First-principles data

DD-PBE0 on HSE06 geometries run on wurtzite AlN in P63mc, Hf dopant on an Al site adjacent to a Ge dopant on an Al site (Hf_Al–Ge_Al), charge -1, spin 1/2, about Cs symmetry, nucleus: Al with 4 N at 1.86 to 1.90 Å, 3.33 Å from the atom with the most spin, mean of 2 alike (remark: the sign means little, as η is near 1) finished: ²⁷Al C_Q = 1.92 MHz
r²SCAN on HSE06 geometries run on alpha-Al2O3, Os dopant on an Al site (Os_Al), charge +2, spin 3/2, about C3 symmetry, nucleus: Al with 6 O at 1.82 to 2.03 Å, 3.6 Å from the atom with the most spin, mean of 3 alike finished: ²⁷Al C_Q = 3.66 MHz, ∫(ρ↑ − ρ↓) dV over the atom's Voronoi cell = 0.005 electrons